- Mo (Im3̄m), Ca substituting for Mo at the unstable stacking fault for 1/2[111̄] slip on (112): r2SCAN (remark: not checked against measurements; the reference site may not be converged) segregation energy (on the site nearest the fault plane, negative if bound) -1.024 eV
- initially bare AlN(10-10), after replacing 2.2 N per nm² by 3 Br each, 0.93 nm² cell: HSE06//r2SCAN+rVV10 shift of the vacuum level from the unmodified surface (against the potential deep in the slab) 1.51 eV
- stack of α-In2Se3 (fourfold side down), α-In2Se3 (fourfold side down) and α-In2Se3 (fourfold side up) (bottom to top) in AbBcA BaAcB AcBbA stacking, site order: bottom to top, uppercase = anion: rev-vdW-DF2 with spin-orbit coupling (remark: not checked against measurements; rough, as the gap is nearly or fully closed) share of the conduction band minimum on layer 2 from the bottom 55 %, share of the conduction band minimum on layer 3 from the bottom 30 %
- L10 TiAl(111) with one adsorbed H atom per cell, simulation cell covering 111 Å² of surface: r2SCAN + Boltzmann transport (remark: this method missed its lab check on pure metals) diffuseness 1 - p of electron scattering (share of drift momentum lost, 0 if specular) 0.842, added resistivity times thickness per surface of a thick film (averaged over current directions) 15.36 μΩ cm nm, added resistivity times thickness per surface of a thick film (current along [1-10]) 12.62 μΩ cm nm, added resistivity times thickness per surface of a thick film (current along [11-2]) 18.10 μΩ cm nm, diffuse-scattering cross-section per defect 1.8 Å², rise in resistivity times thickness over the clean surface's, scaled to one defect per nm² 0.33 μΩ cm nm
- La-doped wurtzite AlN with La on 8.33% of cation sites, cell relaxed to zero stress, single Al₄₄La₄N₄₈ SQS, all units switched together via the layered hexagonal phase: r2SCAN+rVV10 (remark: not checked against measurements) switching barrier 274.6 meV per formula unit, energy of the reversed state relative to the start, with the dopants left in place 1.0 meV per formula unit, spontaneous polarization (half the charge switched along c) 127.3 μC/cm²
- O-terminated TiN(111) with 1 ML O on the sites of the next N layer and H on 1/3 of the O atoms, reaction O-H* + Ta(NMe2)5 → O-Ta(NMe2)4* + HNMe2 (Ta(NMe2)5 = pentakis(dimethylamido)tantalum), 0.93 nm² supercell: rev-vdW-DF2//r2SCAN+rVV10 (remark: not checked against measurements; crowded by its periodic images) reaction energy (from the separated reactants to the separated products) -0.75 eV
- an antiparallel bilayer of ZrSe2 sliding from AbC AcB to AbC BaC stacking, under a vertical pressure of 8 GPa, sites lettered from the bottom, anions in capitals: rev-vdW-DF2 (remark: not checked against measurements; sensitive to the choice of valence shells) sliding barrier 59.91 meV per unit cell, sliding barrier per area 4.872 meV/Å², peak interlayer shear stress 1118 MPa
- amorphous carbon-doped silicon oxide (SiCOH) with a methyl/Si molar ratio of one third (represented by Si₃₀C₁₀O₅₅H₃₀), reaction Si-CH3 + H2O → Si-OH + CH4 of one molecule with one Si-CH3 bond, at the transition state for a single 1.83 Å bond selected for its low TS energy, attacked Si coordinated by 3 O and 1 C, leaving C by 3 H and 1 Si at 110°, 111° and 112° to that bond: r2SCAN+rVV10 (remark: the glass is a bond-switching model) Bader charge of the attacked Si 3.20 e, Bader charge of the leaving C -0.68 e, Bader charge of the molecule's O -1.38 e, Bader charge of the transferred H 0.51 e
- clean Si(001)-2×1, reaction As (second layer) + Si (top layer) → As (top layer) + Si (second layer) (direct exchange between the top two layers; the two bonded atoms swap places directly, with no adatom or vacancy to help), 2.36 nm² cell: RPBE//r2SCAN+rVV10 (remark: not checked against measurements; a bare dimer is flat rather than buckled in some state) activation barrier 1.02 eV, reverse barrier 1.89 eV
- removal of one fluorine atom from an isolated GeF₃(OH) molecule to leave GeF₂(OH): PBE0-D3(BJ)//ωB97X-D3(BJ) (remark: not checked against measurements) bond dissociation energy at 0 K 5.15 eV
- gas-phase electron-impact dissociative ionization CH₂FCH₂ + e⁻ → H⁺ + C₂H₃F + 2e⁻, parent molecule: 2-fluoroethyl radical: CCSD(T)//ωB97X-D3(BJ) (remark: not checked against measurements) thermochemical threshold energy at 0 K 14.95 eV
- cyclo[CH2CH2CH2CH2CH2] adsorbed on Al-terminated Al3Ti(110): detailed balance with unit sticking on optB88-vdW//rev-vdW-DF2 (remark: the same calculation in rev-vdW-DF2 missed its lab check on binding energies) log10 of the desorption rate constant in s⁻¹ (200 °C) 11.1, log10 of the desorption rate constant in s⁻¹ (300 °C) 11.8, log10 of the desorption rate constant in s⁻¹ (400 °C) 12.3
- amorphous InGaZnO_x (In/Ga/Zn molar ratio 2/2/1), In atom (bonded to 5 O; 2.73 Å from the defect) at interstitial H (charge +1; as a hydroxyl; nearest metals Zn at 2.5 Å, Zn at 2.6 Å, Ga at 2.7 Å, In at 2.7 Å and In at 2.9 Å): r2SCAN (remark: such values missed their lab check, which had only other elements; a learned potential made the glass) quadrupole coupling C_Q of ¹¹⁵In 220 MHz, field-gradient asymmetry η 0.81
- LuNi₄B (P6/mmm), crystal structure from r2SCAN: r2SCAN + Boltzmann transport with a constant mean free path (remark: this method missed its lab check; a component's sign depends on the scattering that is assumed; the bands' parts of the mean Hall coefficient nearly cancel, so unequal scattering could change even its sign; so anisotropic that a polycrystal's value can lie far from the mean) ordinary weak-field Hall coefficient at 295 K (negative if electron-like) (field along a) -0.370 ×10⁻¹⁰ m³/C, ordinary weak-field Hall coefficient at 295 K (negative if electron-like) (field along c) 1.25 ×10⁻¹⁰ m³/C, ordinary weak-field Hall coefficient at 295 K (negative if electron-like) (averaged over directions) 0.170 ×10⁻¹⁰ m³/C
- HF on SH/H-terminated Ge(100)-(2×1), one of each per dimer, with the SH groups all on one side of the dimer row, molecular adsorbate, areal density 0.78 nm⁻²: r2SCAN+rVV10 net Bader charge on the adsorbate -0.10 e, vacuum level shift on adsorption -0.08 eV
- [CrO₃F]- in aqueous media, tetrahedral, spin multiplicity 1: ωB97M-V/SMD//B3LYP-D4 with no outer waters HOMO energy -10.592 eV, LUMO energy (may be a diffuse state) -0.467 eV, continuum solvation energy -234.8 kJ/mol, dipole moment (about the center of mass) 0.88 D
- amorphous VSi₂ (a-VSi₂), quenched from the melt, no thermal motion: PBEsol + Kubo-Greenwood (remark: the same calculation in r2SCAN missed its lab check on glasses; such Si-rich glasses come out far too low; not fully relaxed; a learned potential made the glass) residual resistivity 198 μΩ cm
- I⁻ + Sn channel in DEA to gaseous SnI: B2GP-PLYP-D3(BJ)//ωB97X-D3(BJ) (remark: not checked against measurements; an atom's spin-orbit lowering may be too small) thermochemical threshold energy at 0 K -0.09 eV
- decomposition of surface-bound HCHO to surface-bound CH₂ and oxygen adatom on Rh(111): r2SCAN+rVV10//rev-vdW-DF2 (remark: not checked against measurements; the slab's lower magnetic state isn't used) reaction energy (each species adsorbed separately) -0.43 eV
- surface-bound SiI₂CH₃ on silicon-terminated Mo₃Si(110): r2SCAN+rVV10//rev-vdW-DF2 (remark: the same calculation in rev-vdW-DF2 missed its lab check) formation energy (against CH4(g), SiH4(g), HI(g) and H2(g)) -3.21 eV
- Σ13 (320)[001] symmetric tilt grain boundary in diamond-cubic Si: HSE06 (remark: from thin grains and few k-points, so it can be tenths of an eV off) calculated band gap 1.14 eV, highest occupied level relative to the bulk valence band maximum 0.04 eV, lowest empty level relative to the bulk conduction band minimum 0.05 eV
- water-solvated H₂SO₄, singlet, protonated at sulfuryl O ×2; ligand, in any protonation state: sulfate: ωB97M-V/SMD//B3LYP-D4 with no outer waters HOMO energy -12.115 eV, LUMO energy (may be a diffuse state) 0.702 eV, continuum solvation energy -69.1 kJ/mol, dipole moment 6.37 D
- gaseous B(NMe2)(OH)2: PBE0-D3(BJ) B-N distance (centre to ligand) 1.414 Å, B-O distance (centre to ligand) 1.376 Å, intrinsic atomic orbital charge on the central B 0.61 e, Bader charge on the central B 2.34 e
- gas-phase reaction BCl3 + NH3 → BCl2(NH2) + HCl: transition-state theory on PBE0-D3(BJ) (remark: not checked against measurements; the barrier from the reactants' complex may be much higher) log10 of the rate per molecule in s⁻¹ under 100 Pa of the co-reactant (200 °C) 2.0, log10 of the rate per molecule in s⁻¹ under 100 Pa of the co-reactant (300 °C) 2.1, log10 of the rate per molecule in s⁻¹ under 100 Pa of the co-reactant (400 °C) 2.3